Computed values

TlBiS4 [Pcca, #54], temperature: 900, bands: hse06, carriers: electrons, doping: 19 by strained cells' stresses (r2SCAN+rVV10) → longitudinal elastic constant c_l (input to AMSET) 63 GPa
Ba2AuBi [Fm-3m, #225] by strained cells' stresses (r2SCAN+rVV10) → longitudinal elastic constant c_l (input to AMSET) 58 GPa
Cd4Sb3As [P21, #4], temperature: 600, bands: hse06, carriers: electrons, doping: 19 by strained cells' stresses (r2SCAN+rVV10) → longitudinal elastic constant c_l (input to AMSET) 82 GPa
HgCd7Te8 [F-43m, #216] by strained cells' stresses (r2SCAN+rVV10) → longitudinal elastic constant c_l (input to AMSET) 61 GPa